## SrCrP2O7 (100) (space group P21/c), outermost layer Sr, subsurface O
r2SCAN+U results
surface energy: 0.62 J/m²

## Sr2Co(PO4)2 (100) (space group P21/c), outermost layer half a layer of Sr2O2, subsurface PO
r2SCAN+U results
surface energy: 0.83 J/m²

## K2Mn(SO4)2·2H2O (100) (space group P-1), outermost layer O, subsurface O, O and H
r2SCAN+U results
surface energy: 0.31 J/m²

## Ca2Co3O8 (01-1) (space group P-1), outermost layer O, subsurface O and CaCo
r2SCAN+U results
surface energy: 1.06 J/m²

## NaSm3SiS7 (10-10) (space group P63), outermost layer half a layer of Na, subsurface S
DFT (r2SCAN) results
surface energy: 0.65 J/m²

## Pt2Te3 (0001) (space group R-3m), outermost layer Te, subsurface Pt, Te and Te
r2SCAN+rVV10 results
surface energy: 0.25 J/m²

## ScSn3 (space group Cmcm), (110) surface, ending in Sn over Sn, Sn and Sc
DFT (r2SCAN) results
surface energy: 0.85 J/m²

## NbPt2Zn (space group P4/mmm), (100) surface, ending in half a plane of Pt over NbZn
DFT (r2SCAN) results
surface energy: 2.36 J/m²

## η2-CuAl (31-3), outermost layer Al, subsurface CuAl
DFT (r2SCAN) results
surface energy: 1.41 J/m²

## CdSiN2 (101) (space group I-42d), outermost layer half a layer of N, subsurface Cd
DFT (r2SCAN) results
surface energy: 2.03 J/m²

## CsCl-type YAu (111), outermost layer half a layer of Au, subsurface Y
DFT (r2SCAN) results
surface energy: 1.16 J/m²

## Bi3IrO7 (110) (space group Cmcm), outermost layer half a layer of Bi, subsurface Bi
DFT (r2SCAN) results
surface energy: 0.63 J/m²

## C18H16CdN14O2 (10-1) (space group P-1), outermost layer 2 H, subsurface C
r2SCAN+rVV10 results
surface energy: 0.16 J/m²

## ordered Ag2Te0.5S2.5 (101) (space group I4/m), outermost layer half a layer of S, subsurface Ag, S and Ag
DFT (r2SCAN) results
surface energy: 0.38 J/m²

## LaAgTiO4 (space group P4/nmm), (100) surface, ending in LaAgTiO4 over LaAgTiO4
DFT (r2SCAN) results
surface energy: 0.94 J/m²

## RbHg2 (space group Imma), (011) surface, ending in Rb over Hg
DFT (r2SCAN) results
surface energy: 0.17 J/m²

## Ag2MnCr2Se6 (001) (space group C2/m), outermost layer half a layer of Ag, subsurface 3 Se
DFT (r2SCAN) results
surface energy: 0.44 J/m²

## NiCu3 (001) (space group Pmmm), outermost layer half a layer of Cu, subsurface Cu and Ni
DFT (r2SCAN) results
surface energy: 1.92 J/m²

## Sm3InS6 (010) (space group Pnnm), outermost layer Sm, subsurface S and S
DFT (r2SCAN) results
surface energy: 0.94 J/m²

## PtCuIn4 (101) (space group P4/mmm), outermost layer 2 In, subsurface PtCu
DFT (r2SCAN) results
surface energy: 0.84 J/m²

## YbNi (210) (space group Pnma), outermost layer Ni, subsurface Yb
DFT (r2SCAN) results
surface energy: 1.14 J/m²

## Rb2NaCoF6 (110) (space group Immm), outermost layer half a layer of Rb, subsurface F
r2SCAN+U results
surface energy: 0.49 J/m²

## HfVGe (103) (space group I4/mmm), outermost layer half a layer of V, subsurface Ge
DFT (r2SCAN) results
surface energy: 2.46 J/m²

## Gd2WO6 (120) (space group P212121), outermost layer 2 O, subsurface O
DFT (r2SCAN) results
surface energy: 0.98 J/m²